orthorhombic Eu-Mg-Au compound EuMg2Au (Cmcm, orthorhombic) by HSE06 → computed band gap 0.00 eV
monoclinic ordered Mg0.25Cd0.75Se0.25Te0.75 (Pm, monoclinic), keeping the MgCd3STe3 lattice by r2SCAN → lowest optical phonon at the zone centre (negative if imaginary) 26.20 cm⁻¹
tetragonal Ge2NbSb2Zr (P4mm, tetragonal) by PBEsol+DMFT → largest lasting moment of a d shell in the paramagnet 0.008 μB, largest instantaneous moment of a d shell 1.732 μB, mass enhancement of the quasiparticles 1.038
zinc-blende BP (F-43m, cubic) by r2SCAN → mean lattice thermal conductivity at 300 K 467.8 W/(m K), mean lattice thermal conductivity at 300 K with a single isotope of each element 519.4 W/(m K); vs experimental value: thermal conductivity = 490 W/(m K)
monoclinic lead titanium oxide (Pb2Ti3O8) (C2/m, monoclinic) by SevenNet-l3i5 (machine-learned potential) (remark: without LO-TO splitting) → highest zone-center phonon 639 cm⁻¹
InGa2P3 (I-4m2), +3% biaxial strain in the (001) plane by PET-OMat-S (machine-learned potential) → volume 23.3 Å³ per atom
TaWMoP3 (R3) by vdW-DF-cx → density of states within about 0.2 eV of the Fermi level 0.494 states/eV per atom
rhombohedral S2Se2Te3Zn7 (R3m, rhombohedral) by Stillinger-Weber (force field) (remark: without LO-TO splitting) → highest zone-center phonon 417 cm⁻¹